{"formula": "Fe2O5Zr", "sg": "Cmcm, No. 63", "case": "at T = 300 K", "xc": "r²SCAN+U", "lattice heat conductivity [W/(m K)]": 6.7, "isotopically pure lattice thermal conductivity [W/(m K)]": 6.7, "phonon thermal conductivity κ_ph in grains of size 100 nm [W/(m K)]": 4.0, "lattice thermal diffusivity (D_lat) [mm²/s]": 2.6, "C_V per unit volume [MJ/(m³ K)]": 2.57, "heat-capacity-weighted relative anharmonic linewidth (% of phonon frequency)": 3.3}